crystal & case & functional & remark & In 3d core-level shift (CLS) averaged over the 7 sites with 5 O as bonded neighbours and referenced to the mean In binding energy in the defect-free film [eV] & In 3d core-level shift (CLS) averaged over the 8 sites with 6 O as bonded neighbours and referenced to the mean In binding energy in the defect-free film [eV] \\
\hline
melt-quenched amorphous InGaZnO$_{4}$ (quench rate 3 K/ps) & metal atom (of those within 4 Å) whose 1s level changes most at interstitial H (charge +1) & HSE06 ΔSCF on r²SCAN geometries & not checked against measurements; a learned potential made the glass; without the cell's charged background, about 0.2 eV higher per unit of positive charge; some sites include a lasting rearrangement of the glass & 0.42 & 0.08 \\